Simulation summary

[r²SCAN] YIrO4 [P21/c], S substituting for O (site 1 of 4), 1 in 32: lattice constant a = 7.639 Å, lattice constant b = 5.366 Å, lattice constant c = 7.334 Å, mean distance from the doped site to its 3 nearest neighbours = 2.549 Å, change in volume per atom = 2.193 %
[r2SCAN+rVV10] monoclinic Ge₂Sb₄Se₃Te₅ [Cm], I atom occupying a Se lattice site (next to 3 Sb), 1 of 9 replaced: lattice constant a = 7.265 Å, lattice constant b = 4.187 Å, lattice constant c = 27.48 Å, mean distance from the doped site to its 3 nearest neighbours = 3.187 Å, change in volume per atom = 2.152 %